Simulation summary

Compound; Space group; Theory; Effective mass of electrons [m₀]
Ca4N2BrI; R-3m; r2SCAN-L; 0.63
LiAgIn4Se6I2; P1; PBEsol+D3(BJ); 0.16